Calculations on C2H6CdCl2N10 (space group P21/c) with HSE06 yield a theoretical smallest direct band-gap energy E_g,dir of 5.44 eV and a theoretical band gap in the presence of spin-orbit coupling of 5.36 eV. With r2SCAN+rVV10, we obtain for RbMgMnTe3 (space group P21/m) a theoretical smallest direct band-gap energy E_g,dir of 0.66 eV and a theoretical band gap in the presence of spin-orbit coupling of 0.22 eV. Calculations on NaBiCoF6 (space group P-31c) with HSE06 yield a theoretical smallest direct band-gap energy E_g,dir of 4.99 eV and a theoretical band gap in the presence of spin-orbit coupling of 4.44 eV. With HSE06, we obtain for Rb2CeTe3O12 (space group R-3m) a theoretical smallest direct band-gap energy E_g,dir of 3.43 eV, a theoretical band gap in the presence of spin-orbit coupling of 3.40 eV and a theoretical minimum direct band gap with spin-orbit coupling of 3.40 eV. Calculations on CsAlP2Se3S4 (space group C2) with HSE06 yield a theoretical smallest direct band-gap energy E_g,dir of 3.17 eV and a theoretical band gap in the presence of spin-orbit coupling of 3.08 eV. Calculations on NiPtS4 (space group P2/m) with HSE06 yield a theoretical smallest direct band-gap energy E_g,dir of 0.76 eV, a theoretical band gap in the presence of spin-orbit coupling of 0.42 eV and a theoretical minimum direct band gap with spin-orbit coupling of 0.75 eV. With GW (G0W0 from r2SCAN), we obtain for AsOF (space group Cc) a theoretical smallest direct band-gap energy E_g,dir of 7.15 eV, a Z(VBM) of 0.80, a Z factor at the conduction band edge of 0.83, a theoretical band gap in the presence of spin-orbit coupling of 7.05 eV and a theoretical minimum direct band gap with spin-orbit coupling of 7.10 eV. With HSE06, we obtain for C30H18N6O4S12 (space group P-1) a theoretical smallest direct band-gap energy E_g,dir of 1.08 eV and a theoretical band gap in the presence of spin-orbit coupling of 1.06 eV. Calculations on Mn5W(PO4)6 (space group P1) with r2SCAN+U yield a theoretical smallest direct band-gap energy E_g,dir of 1.07 eV and a theoretical band gap in the presence of spin-orbit coupling of 0.40 eV. Calculations on Ra4YbMn3O12 (space group R-3m) with HSE06 yield a theoretical smallest direct band-gap energy E_g,dir of 0.35 eV. With HSE06, we obtain for Rb4Ca3H10 (space group I4/mmm) a theoretical smallest direct band-gap energy E_g,dir of 4.30 eV and a theoretical band gap in the presence of spin-orbit coupling of 4.30 eV. Calculations on Zr2Ni2GaBi (space group I-42d) with r2SCAN yield a theoretical smallest direct band-gap energy E_g,dir of 0.63 eV and a theoretical band gap in the presence of spin-orbit coupling of 0.62 eV. Calculations on Ag2Be2F7 (space group C2/m) with r2SCAN yield a theoretical smallest direct band-gap energy E_g,dir of 0.34 eV. With HSE06, we obtain for C6H9IS3 (space group P-1) a theoretical smallest direct band-gap energy E_g,dir of 3.75 eV, a theoretical band gap in the presence of spin-orbit coupling of 3.47 eV and a theoretical minimum direct band gap with spin-orbit coupling of 3.51 eV. Calculations on BaPdF5 (space group P-1) with r2SCAN yield a theoretical smallest direct band-gap energy E_g,dir of 1.28 eV. Calculations on Sm(IO3)3 (space group P21/c) with HSE06 (remark: 4f levels left out) yield a theoretical smallest direct band-gap energy E_g,dir of 5.04 eV, a theoretical band gap in the presence of spin-orbit coupling of 4.95 eV and a theoretical minimum direct band gap with spin-orbit coupling of 4.99 eV. Calculations on Sr3In2N4 (space group C2/c) with HSE06 yield a theoretical smallest direct band-gap energy E_g,dir of 1.76 eV and a theoretical band gap in the presence of spin-orbit coupling of 1.76 eV. Calculations on SbCNS3F6 (space group P-1) with HSE06 yield a theoretical smallest direct band-gap energy E_g,dir of 1.60 eV and a theoretical band gap in the presence of spin-orbit coupling of 1.60 eV. Calculations on Pr2SiO4(CN2) (space group P-1) with GW (G0W0 from r2SCAN) (remark: 4f levels left out) yield a theoretical smallest direct band-gap energy E_g,dir of 6.29 eV, a Z(VBM) of 0.79 and a Z factor at the conduction band edge of 0.84. With HSE06, we obtain for Ba2SnTe3 (space group C2/c) a theoretical smallest direct band-gap energy E_g,dir of 2.28 eV, a theoretical band gap in the presence of spin-orbit coupling of 2.16 eV and a theoretical minimum direct band gap with spin-orbit coupling of 2.18 eV. Calculations on ordered LiHg0.5Zn0.5Cl3 (space group R3) with HSE06 yield a theoretical smallest direct band-gap energy E_g,dir of 3.59 eV, a theoretical band gap in the presence of spin-orbit coupling of 3.54 eV and a theoretical minimum direct band gap with spin-orbit coupling of 3.57 eV. With HSE06, we obtain for MgS2 (space group Pa-3) a theoretical smallest direct band-gap energy E_g,dir of 3.79 eV and a theoretical band gap in the presence of spin-orbit coupling of 3.53 eV. Calculations on CsAgZrSeS2 (space group P21/m) with r2SCAN+rVV10 yield a theoretical smallest direct band-gap energy E_g,dir of 0.74 eV. Calculations on C13H21BrN2O (space group P-1) with r2SCAN+rVV10 yield a theoretical smallest direct band-gap energy E_g,dir of 3.84 eV.